Simulation summary

Formula & Symmetry & Method & Volume magnetization μ$_{0M}$ [T] & Absolute spin polarisation at the Fermi level [%] \\
\hline
W$_{2}$O$_{5}$ (tungsten oxide) & #10 & DFT-r2SCAN & 0.00 & 0.00 \\